1. molybdenum disulphide (MoS2) (P63/mmc, #194), 2H phase, stretched in the [0001] direction, transverse and shear stresses relaxed: optB88-vdW (remark: not checked against measurements) nominal tensile strain at the stress maximum 12.5 %
2. copper dialuminide (CuAl2) (I4/mcm, #140), C16-type, [110] tensile loading, transverse and shear stresses relaxed: RPBE (remark: not checked against measurements; the functionals may not fail in the same way; in r2SCAN an instability sets in before the peak) nominal tensile strain at the stress maximum 13.7 %
3. scandium nitride (ScN) (Fm-3m, #225), under uniaxial tension along [100], all other stress components relaxed: RPBE (remark: not checked against measurements; in r2SCAN an instability sets in before the peak) nominal tensile strain at the stress maximum 17.5 %
4. niobium (Nb) (Im-3m, #229), under uniaxial tension along [111], all other stress components relaxed: PBEsol (remark: not checked against measurements; in r2SCAN an instability sets in before the peak) nominal tensile strain at the stress maximum 35 %
5. disilicon dinitride oxide (Si2N2O) (Cmc21, #36), sinoite, cell setting a > b > c, stretched along [010] with the remaining stresses relaxed: RPBE (remark: not checked against measurements) nominal tensile strain at the stress maximum 27.5 %
6. IrO2 (P42/mnm), rutile-type structure, in tension along [001], other stresses relaxed: PBEsol (remark: not checked against measurements; in r2SCAN an instability sets in before the peak) nominal tensile strain at the stress maximum 17.5 %
7. SnO2 (P42/mnm), rutile-type structure, in tension along [110], other stresses relaxed: PBEsol (remark: not checked against measurements; in r2SCAN an instability sets in before the peak) nominal tensile strain at the stress maximum 15 %